Simulation summary

Q: What does optB88-vdW//r²SCAN+rVV10 give for the reaction O-H* + RuO4 → O-RuO3(OH)* at a full inhibitor layer of butylphosphonic acid (bound by BuPO3H2 + OH* → PC4H10O3* + H2O; 3.4 per nm²), less one molecule per cell, on a-SiO<sub>2</sub> with an OH site density of 4.1 sites/nm² (slab cell with a surface area of 1.45 nm²) (remark: not checked against measurements; an unconfirmed saddle; one patch of a glass that a learned potential made; the slab has a lower form)?
A: The transition-state energy relative to the separated reactants is 0.65 eV, the reaction barrier from the adsorbed state is 1.43 eV and the change in transition-state energy on inhibition, inhibited minus uninhibited, most favourable site on each surface is 0.11 eV.